Computed values

Task: estimate the DFT-r2SCAN result for cleavage along the (110) plane of titanium dioxide (space group P4<sub>2</sub>/mnm) (rutile structure, cleaved between atomic layers 0.71 Å apart, both surfaces O-terminated).
Answer: bonds cut per unit area of the cleavage plane 10.4 per nm² and longitudinal modulus along the plane normal 479 GPa

Q: What does DFT-r2SCAN give for cleavage along the (111) plane of titanium aluminide (space group P4/mmm) (tetragonal L1_0, initial layer spacing d = 2.31 Å across the cleavage plane, two mixed Ti/Al-terminated surfaces)?
A: The bonds cut per unit area of the cleavage plane is 43.2 per nm² and the longitudinal modulus along the plane normal is 264 GPa.